r²SCAN-L predicts that Sr2MnO2Cl2 (I4/mmm) (remark: doubtful: it includes the strain energy of another functional's geometry) has a heat of formation of -2.5 eV/atom.
TM gives NbSr₂O₄ (I4/mmm) (under an applied pressure of 10 GPa) a cell volume per atom of 14 A^3/atom.
PET-OMAD-S (machine-learned potential) predicts that Al₅InAs₃Sb₃ (P3m1) has a Voigt–Reuss–Hill shear modulus of 29.10 GPa, an E_Hill of 74.16 GPa, a C11 of 98.47 GPa, a C12 of 34.66 GPa, a C13 of 29.69 GPa and a C33 of 107.7 GPa.
PET-OMat-S (machine-learned potential) predicts that SnFeLa₂ (R3m) (remark: not the ground state) has a C44 of 20.66 GPa, an isotropic Poisson ratio (VRH) of 0.262, a longitudinal acoustic velocity (polycrystalline average) of 2.997 km/s, a transverse acoustic velocity v_T in polycrystalline form of 1.702 km/s and a Debye temperature Θ_D from the average sound velocity of 187.1 K.